Calculated properties

Formula	System	Functional	Remark	Highest occupied level of the slab's upper half (relative to vacuum) [eV]	Lowest unoccupied level of the slab's upper half (relative to vacuum) [eV]
diamond(100)-(2×1), with one H on each dimer atom, after replacing 11.9 H per nm² by Br	A = 1.01 nm² per surface cell	HSE06//r2SCAN+rVV10	a rebuilt layer, which a real surface needn't reach; r2SCAN+rVV10 missed its lab check on level shifts	-5.08	-4.28
S-adsorbed Ge(100) (θ = 9.4 S/nm², clean starting surface: p(2×2), buckled dimers)	A = 1.28 nm² per surface cell	HSE06//r2SCAN+rVV10	a rebuilt layer, which a real surface needn't reach; r2SCAN+rVV10 missed its lab check on level shifts	-6.35	-5.05
initially bare (110)-oriented rutile SnO2 after a surface uptake of 1.6 × 10¹⁴ HBr/cm²	A = 1.29 nm² per surface cell	r2SCAN+rVV10	sensitive to the slab's thickness	-7.86	-5.72
initially clean InP(110) after adsorption of 2.7 N atoms per nm²	A = 1.47 nm² per surface cell	r2SCAN+rVV10	a rebuilt layer, which a real surface needn't reach; this method missed its lab check on level shifts	-5.14	-3.66
formerly bare GaN(10-10) after exchanging 1.0 N per nm² for F at 3 F per N	A = 0.99 nm² per surface cell	HSE06//r2SCAN+rVV10	-	-7.69	-4.72
hydroxylated α-Al2O3(1-102), with 4.1 terminal OH and 4.1 bridging OH per nm², after adsorbing 1.6 HF per nm²	1.22 nm² cell	r2SCAN+rVV10	the starting surface has a lower form	-6.59	-1.24
bare hexagonal La2O3(0001) after exchange of 3.3 O/nm², each for 2 F	A = 1.20 nm² per surface cell	r2SCAN+rVV10	a rebuilt layer, which a real surface needn't reach	-5.42	-1.76
(11-20) face of 4H-SiC, initially bare, after adsorbing 3.7 HCl per square nanometre	A = 1.07 nm² per surface cell	r2SCAN+rVV10	this method missed its lab check on level shifts	-6.29	-4.25
restructured, hydroxylated tetragonal-phase SrTiO3(001) slab, SrO-terminated, with OH bridging pairs of Sr and lattice OH, 3.3 OH per square nanometre swapped for Cl	A = 1.21 nm² per surface cell	HSE06//r2SCAN+rVV10	-	-8.28	-4.53
initially bare anatase TiO2(001), after replacing 5.5 O per nm² by S	1.28 nm² cell	r2SCAN+rVV10	the starting surface has a lower form	-7.02	-5.86
initially bare Si0.5Ge0.5(100), with buckled dimers (p(2×2)), after adsorbing 1.6 O per nm²	1.23 nm² cell	HSE06//r2SCAN+rVV10	a rebuilt layer, which a real surface needn't reach; one random arrangement of the alloy; r2SCAN+rVV10 missed its lab check on level shifts	-5.53	-4.44
amorphous HfO2 with 6.7 OH per nm², after adsorbing 0.8 HF per nm²	1.20 nm² cell	HSE06//r2SCAN+rVV10	a rebuilt layer, which a real surface needn't reach; one patch of a glass that a learned potential made	-6.52	-1.27